{"formula": "monoclinic (P21/c) HfO2 with Be on 3.12% of the cation sites and compensating vacancies on 1.56% of the O sites", "case": "clamped to the polar phase's (111) plane at 0% biaxial strain, in its own lowest orientation, one quasi-random Hf31BeO63 cell", "xc": "r2SCAN+rVV10", "remark": "the monoclinic phase is strongly distorted", "Z*(Be), mean [e]": 1.99, "Z*(Hf), mean [e]": 5.16, "Z*(O), mean [e]": -2.57}
{"formula": "wurtzite BeO alloyed with Zn at 16.7% of the cation sites", "case": "zero pressure, one Be40Zn8O48 SQS", "xc": "r2SCAN+rVV10", "mean Z*⊥(Be), perpendicular to c [e]": 1.85, "average Born effective charge of Be along the c axis [e]": 1.90, "mean Z*⊥(Zn), perpendicular to c [e]": 1.90, "average Born effective charge of Zn along the c axis [e]": 2.03, "mean Z*⊥(O), perpendicular to c [e]": -1.86, "average Born effective charge of O along the c axis [e]": -1.92}
{"formula": "wurtzite BeO alloyed with Mg at 8.33% of the cation sites", "case": "zero pressure, one Be44Mg4O48 SQS", "xc": "r2SCAN+rVV10", "mean Z*⊥(Be), perpendicular to c [e]": 1.81, "average Born effective charge of Be along the c axis [e]": 1.87, "mean Z*⊥(Mg), perpendicular to c [e]": 1.90, "average Born effective charge of Mg along the c axis [e]": 2.02, "mean Z*⊥(O), perpendicular to c [e]": -1.82, "average Born effective charge of O along the c axis [e]": -1.88}
{"formula": "polar orthorhombic (Pca21) ZrO2 with Be on 9.38% of the cation sites and compensating vacancies on 4.69% of the O sites", "case": "stress-free, one quasi-random Zr29Be3O61 cell", "xc": "r2SCAN+rVV10", "remark": "a more distorted form of the stress-free polar phase is lower", "Z*(Be), mean [e]": 2.00, "Z*(Zr), mean [e]": 5.25, "Z*(O), mean [e]": -2.59}